| formula | symmetry | case | functional | mean distance to the nearest neighbour [Å] | distance between the film's outermost nuclei [Å] | shortest distance between two atoms [Å] |
|---|---|---|---|---|---|---|
| RbK5Cl6(0 1 0) | C2/m, no. 12 | 13.4 Å thick film | DFT (PBEsol) | 3.068 | 11.14 | 3.038 |